First-principles data

Task: estimate the r2SCAN+rVV10 result for NH2 on am-SiO2 with a surface Si-CH3 concentration of 4.1×10¹⁴ cm⁻² (adsorbed as the whole molecule, 0.69 per square nanometre) (remark: one small patch, and a learned potential made the glass).
Answer: Bader charge on the adsorbate (net, positive for electron loss) 0.00 e, ΔE_vac on adsorption 0.19 eV and absolute Hirshfeld spin moment of the adsorbate 0.95 Bohr magnetons

Q: What does rev-vdW-DF2 give for Ru(chd)(CO)2 adsorbed on Ru(10-11) (chd: 1,3-cyclohexadiene) (remark: some starts fell apart, so it may be short-lived)?
A: The Bader charge on the adsorbate (net) is -1.00 e, the adsorbate-induced work function change, one adsorbate per 1.59 nm² is -0.59 eV and the largest harmonic frequency of the adsorbed species is 3103 cm^-1.

Task: estimate the r2SCAN+rVV10 result for NH3 on clean Rh(111) (adsorbed as the whole molecule, 1.01 per square nanometre).
Answer: Bader charge on the adsorbate (net, positive for electron loss) 0.18 e and Δφ upon adsorption -0.95 eV

Task: estimate the rev-vdW-DF2 result for NH2 on Mo(110) with 5.3 preadsorbed Cl atoms per nm² (A = 1.12 nm²).
Answer: Bader charge on the adsorbate (net) -0.45 e, work function shift upon adsorption -0.22 eV and largest harmonic frequency of the adsorbed species 3405 cm^-1